DFT results

At the DFT-r2SCAN level, Ra2LuBiO6 (space group Fm-3m) shows a magnetic moment of 0.00 μB per atom.
According to r²SCAN+U+rVV10, VNbF6 (space group No. 139) has an average volume per atom of 16.3 Å³/atom.
According to r²SCAN+D4, AsOBr3 (space group No. 62) has a calculated E_g of 2.48 eV.
At the HSE06+D3 level, Hg3S2I2 (space group I213) shows a magnetic moment of 0.00 μB per atom.
According to PBEsol+DMFT at 600 K with U = 7 eV, paramagnetic, VBr4 (space group No. 65) (u: 7.0, double counting: following, kelvin: 600) has a paramagnetic DMFT band gap of 0.0 eV, a m*/m_band (DMFT) of 3.2, a γ_DMFT per f.u. of 61.9 mJ/(mol K²), a maximum single-axis long-lived local moment of the paramagnetic phase from DMFT of 1.2 μB and a largest single-axis instantaneous local moment from dynamical mean-field theory of 1.84 μB.
According to DFT-PBE, Pt5Sc3 (space group No. 65) has a density ρ of 13.53 g/cc, a cohesive energy of 6.14 eV atom⁻¹ and a density of states at the Fermi level of 0.49 per eV per atom.
According to DFT-r2SCAN, Fe2ZnRb4GeS8 (space group No. 3) has an average volume per atom of 27.7 Å³/atom.
At the DFT-r2SCAN level, Ni2UP2 (space group No. 139) shows a shear modulus of 57.7 GPa and an elastic modulus (E) of 151 GPa.
According to DFT-HSE06, Hg2BrCl (space group No. 107) has a calculated direct gap E_g^dir of 3.74 eV.
According to DFT-r2SCAN, InCs3H6 (space group No. 12) has a density ρ of 4.04 g/cc, an E_hull (compound itself excluded from the hull) of 19 meV atom⁻¹ and a cohesive energy of 2.04 eV atom⁻¹.
According to DFT-r2SCAN, Ni4SrGe3 (space group No. 123) has a shear modulus of 38 GPa and an elastic modulus (E) of 102 GPa.
According to DFT-r2SCAN, EuOS (space group No. 64) has an average volume per atom of 17.9 Å³/atom.
According to DFT-PBE, Cs2PtCr2S4 (space group Fmmm) has a calculated direct gap E_g^dir of 0.66 eV.
According to DFT-r2SCAN, PbPd2Rb (space group No. 166) has a density ρ of 7.11 g/cc, an E_hull (compound itself excluded from the hull) of 31 meV atom⁻¹, a cohesive energy of 3.18 eV atom⁻¹ and a density of states at the Fermi level of 0.40 per eV per atom.
According to r²SCAN+rVV10, CdBa2P2 (space group No. 36) has an average volume per atom of 30.2 Å³/atom.
At the DFT-HSE06 level, Na3Sm2Ru3O12 (space group P-1) shows an E_f of -1.75 eV atom⁻¹.